Compound	System	Method	Remark	Result
silicon dangling bond with two Si neighbors and one O neighbor, near the interface between Si(001) and Al2O3	0.6 Å into the Si from interface 1, the upper (001) face of Si against Al2O3, total charge 0, reaction: Si-H → bare Si + H on a nearby anion	HSE06	one path at one site in one model; this method missed its lab check	forward energy barrier 1.97 eV
Si dangling bond back-bonded to three Si atoms near the HfSiO4/Si(001) interface	0.5 Å into the Si from interface 2, the lower (001) face of Si against HfSiO4, total charge 0, reaction: Si-H + H′2 → Si-H′ + HH′	HSE06	one path at one site in one model; this method missed its lab check	forward energy barrier 2.45 eV; barrier height for the reverse reaction 2.48 eV; ΔE = E_final − E_initial -0.04 eV
Ge dangling bond back-bonded to three Ge atoms near the GeO2/Ge(001) interface	1.5 Å into the Ge from interface 2, total charge 0, reaction: Ge-H + H′2 → Ge-H′ + HH′	r²SCAN+rVV10	one path at one site in one model; not checked against measurements	forward energy barrier 1.84 eV; barrier height for the reverse reaction 1.83 eV; ΔE = E_final − E_initial 0.01 eV
unbroken Si-O bond near the SiO2-on-4H-SiC(11-20) interface	0.2 Å into the 4H-SiC from interface 1, total charge 0, reaction: Si-O + H2O → Si-OH + H-O	HISS	one path at one site in one model; may include a change elsewhere in the stack; not checked against measurements	forward energy barrier 3.47 eV
vacant oxygen site near the boundary between the Al2O3 overlayer and indium-terminated InP(001)	0.1 Å into the amorphous Al2O3 from interface 1, the upper cation-terminated (001) face of InP against Al2O3, total charge 0, reaction: the O vacancy + H2 → 2 H on its cations	HSE06	one path at one site in one model; not checked against measurements	forward energy barrier 0.98 eV
regular Al-O bond near the interface of an amorphous Al2O3 film on SnO(001)	0.4 Å into the amorphous Al2O3 from interface 1, total charge 0, reaction: Al-O + H2O → Al-OH + H-O	RPBE	one path at one site in one model; may include a change elsewhere in the stack; not checked against measurements	forward energy barrier 0.33 eV; barrier height for the reverse reaction 0.35 eV; ΔE = E_final − E_initial -0.01 eV
SiO2/Si0.5Ge0.5(001) strained to Si	Si dangling bond (backed by two Si and one Ge, a model of the Pb1 centre) near the interface, 1.0 Å into the Si0.5Ge0.5 from interface 1, total charge 0, reaction: Si• + HCl → Si-Cl + H	r²SCAN+rVV10	one path at one site in one model; a route with other bond changes is lower; not checked against measurements	forward energy barrier 1.59 eV; barrier height for the reverse reaction 0.28 eV
Ga dangling bond (two As and one O neighbours) near the interface of Al2O3 on Ga-terminated GaAs(001)	0.8 Å into the GaAs from interface 1, the upper cation-terminated (001) face of GaAs against Al2O3, total charge 0, reaction: among the atoms of Ga-H + HF, a step that breaks Ga-H, Al-O, Al-O, O-Al and F-H and forms Ga-O, O-Al, O-Al, Al-F, Al-F, Al-O, Al-O and H-H	HISS	one path at one site in one model; a more direct path may be much lower; the start was held apart, and is no minimum; a doubtful saddle; no saddle lies above both ends; not checked against measurements	forward energy barrier 0.00 eV
O vacancy near the amorphous HfO2/amorphous SiO2 interface	1.3 Å into the amorphous HfO2 from interface 2, total charge 0, reaction: the O vacancy + H2 → 2 H on its cations	HSE06	one path at one site in one model; not checked against measurements	forward energy barrier 0.17 eV; barrier height for the reverse reaction 2.36 eV; ΔE = E_final − E_initial -2.19 eV
a Si dangling bond (backed by two Si and one O) near the interface of HfO2 on Si(001)	0.6 Å into the Si from interface 2, the lower (001) face of Si against HfO2, total charge 0, reaction: Si-H + H2O → Si-OH + H2	HSE06	one path at one site in one model; more than one step, with one saddle converged; not checked against measurements	forward energy barrier 1.71 eV; barrier height for the reverse reaction 2.49 eV
Si dangling bond (backed by one Ge, one O and one Si) near the interface of HfO2/SiO2 on Si0.5Ge0.5(001) strained to Si	0.4 Å into the Si0.5Ge0.5 from interface 4, the lower (001) face of Si0.5Ge0.5 against SiO2, total charge 0, reaction: Si-H + H2O → Si-OH + H2	RPBE	one path at one site in one model; not checked against measurements	forward energy barrier 2.23 eV
Ge dangling bond back-bonded to three Ge atoms near the HfO2/Ge(001) interface	0.7 Å into the Ge from interface 2, the lower (001) face of Ge against HfO2, total charge 0, reaction: Ge-H → bare Ge + H on a nearby anion	HISS	one path at one site in one model; not checked against measurements	forward energy barrier 0.97 eV; barrier height for the reverse reaction 1.71 eV; ΔE = E_final − E_initial -0.73 eV
N3≡Ga• dangling bond near the SiO2/Al0.25Ga0.75N polar-face interfaces	0.6 Å into the Al0.25Ga0.75N from interface 1, the metal face, (0001), of Al0.25Ga0.75N against SiO2, total charge 0, reaction: among the atoms of Ga• + HF, a step that breaks F-H and forms Al-F and O-H	HSE06	one path at one site in one model; a more direct path may be much lower; an end point may not be fully relaxed; the start is hardly a minimum; the climb out of an intermediate well exceeds this barrier; more than one step, with one saddle converged; not checked against measurements	forward energy barrier 0.00 eV
regular Al-O bond near the interface of Al2SiO5 on GaN(0001)	1.1 Å into the amorphous Al2SiO5 from interface 2, the N face, (000-1), of GaN against Al2SiO5, total charge 0, reaction: Al-O + H2 → Al-H + H-O	HSE06	one path at one site in one model; the bonds that change differ from those named; not checked against measurements	forward energy barrier 1.25 eV